## YRhZn3Cd (R3m)
PBEsol results
remark: doubtful
mean clamped-ion dielectric constant: 31.90
polarization-averaged long-wavelength refractive index: 5.648

## BaSb2B2O7 (#155)
PBEsol results
mean clamped-ion dielectric constant: 4.364
polarization-averaged long-wavelength refractive index: 2.089
birefringence (n_e − n_o): -0.304

## Mg3CdZn2Te6 (#8)
SG4 results
mean clamped-ion dielectric constant: 7.186
polarization-averaged long-wavelength refractive index: 2.681

## nordenskiöldine (CaB2SnO6)
AK13 results
mean clamped-ion dielectric constant: 2.925
polarization-averaged long-wavelength refractive index: 1.710
birefringence (n_e − n_o): -0.136
lab value: refractive index 1.66 (nordenskiöldine, at 589 nm, along c), size of the birefringence 0.118 (nordenskioldine)

## ordered Al0.5In0.5N (#156)
PBEsol results
remark: doubtful
mean clamped-ion dielectric constant: 6.485
polarization-averaged long-wavelength refractive index: 2.547

## MgAgInS3 (Cm)
PBEsol results
remark: doubtful
mean clamped-ion dielectric constant: 6.472
polarization-averaged long-wavelength refractive index: 2.544

## BaLuAuTe3 (#63)
PBEsol results
remark: doubtful
mean clamped-ion dielectric constant: 10.78
polarization-averaged long-wavelength refractive index: 3.283

## Cs2AuH5 (I4mm)
PBEsol results
remark: doubtful
mean clamped-ion dielectric constant: 3.294
polarization-averaged long-wavelength refractive index: 1.815

## CsHgTlCl6 (#149)
GAM results
mean clamped-ion dielectric constant: 2.956
polarization-averaged long-wavelength refractive index: 1.719

## Na2LiSc6Nb3N12 (#42)
r2SCAN+D3(BJ) results
mean clamped-ion dielectric constant: 8.773
polarization-averaged long-wavelength refractive index: 2.962

## CuInSe2 (I-42m)
PBEsol results
mean clamped-ion dielectric constant: 7.915
polarization-averaged long-wavelength refractive index: 2.813
lab value: CuInSe2 (I-42d): electronic permittivity 8.1 (high frequency); CuInSe2 (chalcopyrite, I-42d): refractive index 2.7

## NaGaSe2 (I-42d)
SOGGA results
mean clamped-ion dielectric constant: 5.716
polarization-averaged long-wavelength refractive index: 2.391